GW (G0W0@PBEsol) predicts that InGaSSe (space group Pmn21) (-2% biaxial strain in the (001) plane) has a computed smallest direct gap of 2.417 eV.
rVV10 predicts that C18H8N4O2 (space group C2/m) (at 0.5 GPa) has a computed band gap of 1.4 eV.
RPA@r²SCAN gives AuSnSb (gold tin antimonide) (space group P3m1, no. 156) (remark: doubtful: it includes the strain energy of another functional's geometry) a formation energy of 0.0 eV/atom.
MACE-MPA-0 (machine-learned potential) predicts that HfRu4Zn2Ge (hafnium ruthenium zinc germanide) (space group P4/mmm, no. 123) has a volume of 15 Å³/atom.
DFT-PBEsol gives Lu5Ru4In (space group P4/mmm) a bulk modulus of 110 GPa.
PBEsol+DMFT gives Mo3Al4 (space group I4/mmm) a largest lasting moment of a d shell in the paramagnet of 0.352 μB, a largest instantaneous moment of a d shell of 1.799 μB and a mass enhancement of the quasiparticles of 1.172.
DFT (r2SCAN) gives the Co-Pt-Ni-Al compound Co2Pt2NiAl (space group C2/m, no. 12) (+3% strain along [001], no Poisson relaxation) (remark: doubtful: the cells may be in different spin or electronic states, so their differences needn't come from the stated change) a density of states within about 0.2 eV of the Fermi level of 0.862 states/eV per atom, a spin polarisation near the Fermi level of -62.68 % and a largest spin moment on one atom of 1.914 μB.
rev-vdW-DF2 predicts that CI4 (space group I-42m, no. 121) ([110] axis strained uniaxially by -1.6%) has a computed smallest direct gap of 0.747 eV.
DFT (LDA) gives CrAs2Se6 (space group R3) (remark: doubtful: it includes the strain energy of another functional's geometry) a formation energy of 0.0 eV/atom.
SCAN predicts that Al6Si5 (aluminum silicide) (space group R-3c, no. 167) (pressure: 5 GPa) has a hole mass (harmonic mean over directions) of 0.370 m_e.
DFT-PBEsol predicts that Mg3Zn4Te7 (magnesium zinc telluride) (space group Cm, no. 8) (remark: without LO-TO splitting) has a highest zone-center phonon of 278 cm-1.
DFT (r2SCAN) predicts that AgS2TaO7 (space group Cmcm, no. 63) (remark: doubtful: it includes the strain energy of another functional's geometry) has a formation energy of -1.7 eV/atom.